Computed values

| formula | system | functional | remark | gain in potential energy (at 13.82 fs) [eV] | gain in potential energy (at 25.42 fs) [eV] | gain in potential energy (at 41.31 fs) [eV] | gain in potential energy (at 60.59 fs) [eV] | gain in potential energy (at 80.94 fs) [eV] | gain in potential energy (at 102.47 fs) [eV] |
|---|---|---|---|---|---|---|---|---|---|
| initially bare amorphous HfO2, then modified (O replaced by 2 F: 10.0 per nm²) | recoil ejection of HfF from the surface, kick along the outward normal to the group HfF as a whole with ligands that it shared with its neighbours, which has 3 Hf-O, 2 Hf-F and 1 F-Hf bonds to the surface and whose Hf lies 3.39 Å below the highest atom, 1.19 nm² cell at 0 K, one trajectory after a recoil of 18.36 eV | r2SCAN molecular dynamics | may be off, as the trajectory didn't conserve energy well; a learned potential made the glass | 1.97 | 4.16 | 6.25 | 7.38 | 8.00 | 9.00 |